Within rev-vdW-DF2, SiH2I* → SiH2* + I* on the Si-terminated Mo5Si3(110) surface is found to have a transition-state Si–I bond length for the bond being broken of 2.79 Å, a TS imaginary mode frequency with a frozen slab (absolute value) of 46 cm⁻¹, a net Bader charge of the adsorbate at the transition state of -0.33 e and a ZPE correction to E_a,fwd of -0.02 eV. Within rev-vdW-DF2, the MoSi2(110) surface step SiBr3I(a) → SiBr3(a) + I(a) (tetragonal phase, Mo/Si-terminated) (remark: the barrier may be too low, as DFT didn't follow the whole path) is found to have a transition-state Si–I bond length for the bond being broken of 3.91 Å, a TS imaginary mode frequency with a frozen slab (absolute value) of 26 cm⁻¹, a net Bader charge of the adsorbate at the transition state of -0.81 e and a ZPE correction to E_a,fwd of 0.00 eV. Within rev-vdW-DF2, the reaction cyclo[C(CH2CH3)(SiI)CHCHCHCH]* → cyclo[C(CH2CH3)(Si)CHCHCHCH]* + I* on Co/Si-terminated CoSi2(110) is found to have a transition-state Si–I bond length for the bond being broken of 3.38 Å, a TS imaginary mode frequency with a frozen slab (absolute value) of 28 cm⁻¹, a net Bader charge of the adsorbate at the transition state of -0.06 e and a ZPE correction to E_a,fwd of -0.01 eV.